Computed values

r2SCAN on r2SCAN+rVV10 geometries gives an N atom (in a molecule with no bond to the surface; bonded to 2 H and C; accepting an H bond from O, donating an H bond to O) of intact adsorbed MeNH2 on hydroxylated α-cristobalite SiO₂(101) (single silanols, 4.9 OH/nm²) (coverage 0.61 per nm²) a ground-state Bader charge of N of -1.20 e, a QTAIM charge of N in the presence of the core hole, including the hole's charge of -1.20 e and an extra electrons in the adsorbate's Bader volumes with the core hole relative to the ground state (overestimate of charge transfer) of 0.14.